Simulation summary

Y3C2 in R-3m, (11-20) face, 5.4 Å slab
functional: vdW-DF3-opt2
work function: 3.2 eV

silver arsenate (Ag3AsO4) in P-43n, Al incorporated on the Ag sublattice, x_Al = 16.7%
functional: optB88-vdW
remark: doubtful: the average over energy may be far from the value at the Fermi level itself, and can even change the other way
density of states within about 0.4 eV of the Fermi level: 0.282 states/eV per atom

W4Mo3 in C2/m
functional: HSE06
remark: doubtful: it includes the strain energy of another functional's geometry
formation energy: 0.0 eV/atom

LaLuTa2N4O2 in Fmm2
functional: mBJ
remark: doubtful
hole mass (harmonic mean over directions): 0.682 m_e

kesterite copper zinc germanium sulfide in I-4, Ca incorporated on the Zn sublattice, site fraction 1/5
functional: PBEsol
substitution energy: -1.7 eV

YFeB in P4/nmm
functional: r2SCAN
density of states within about 0.2 eV of the Fermi level: 0.713 states/eV per atom
spin polarisation near the Fermi level: -42.19 %
largest spin moment on one atom: 1.270 μB

ordered Hf0.75Zr0.25RuCo4 in P-43m
functional: PET-OMat-S (machine-learned potential)
volume: 13 Å³/atom

Co3Al in I4/mmm
functional: PBEsol+DMFT
largest lasting moment of a d shell in the paramagnet: 1.475 μB
largest instantaneous moment of a d shell: 1.816 μB
mass enhancement of the quasiparticles: 3.651

TiMo8 in C2/m
functional: TASK
density of states within about 0.2 eV of the Fermi level: 0.509 states/eV per atom

Ca6TiO8 in Fm-3m, N substituting for O (5-fold site), 12.5% N
functional: LDA
net spin moment of the cell: 1 μB

TiV5 in Cmmm, (100) surface, 6.4 Å film
functional: HSE06
density of states within about 0.2 eV of the Fermi level: 0.994 states/eV per atom

Ta2CSb2 in R-3m
functional: HSE06+D3(BJ)
density of states within about 0.4 eV of the Fermi level: 0.363 states/eV per atom

Sc5CN4 in I4/m, neutral Sc vacancy (next to 2 C and 4 N), supercell of 30 atoms
functional: MS2
density of states within about 0.4 eV of the Fermi level: 0.344 states/eV per atom

CaNbO3 in R3c, Ag incorporated on the Ca sublattice, site fraction 1/6
functional: PBEsol
substitution energy: 4.3 eV

AgAl3 in P4/nmm, (001) face, 15.8 Å slab
functional: r2SCAN
work function: 4.8 eV

Au2Ga2Sb in P63/mmc, (0001) surface, 12.8 Å film
functional: HISS+SOC
density of states within about 0.2 eV of the Fermi level: 0.264 states/eV per atom

CaPtGe in P-62m
functional: PET-OMat-S (machine-learned potential)
shear modulus (Hill average): 32.50 GPa
Young's modulus (Hill average): 86.43 GPa
elastic constant C11: 120.3 GPa
elastic constant C12: 64.99 GPa
elastic constant C13: 67.06 GPa
elastic constant C33: 122.8 GPa

TaW3Mo8 in Immm, (001) face, 4.7 Å slab
functional: r2SCAN
remark: doubtful
density of states within about 0.2 eV of the Fermi level: 1.820 states/eV per atom

Sc6PtSe2 in P-62m, (10-10) surface, 19.4 Å film
functional: optB88-vdW
work function: 3.4 eV

LaZn5Ga7 in C2, neutral Zn vacancy (next to 6 Ga and 4 Zn), supercell of 26 atoms
functional: r2SCAN+rVV10
density of states within about 0.4 eV of the Fermi level: 0.329 states/eV per atom

Zr5Mo in P4/mmm, (110) face, 4.7 Å slab
functional: r2SCAN+SOC
density of states within about 0.2 eV of the Fermi level: 1.250 states/eV per atom

GaAl2B2P4N in Imm2
functional: r2SCAN
remark: doubtful
hole mass (harmonic mean over directions): 0.411 m_e

Mn3Co3Si2 in R3m, (11-20) surface, 7.9 Å film
functional: LDA
magnetic moment: 1.6 μB/atom

Fe4Pt2Pd3 in C2/m, (001) face, 15.3 Å slab
functional: LDA
work function: 4.6 eV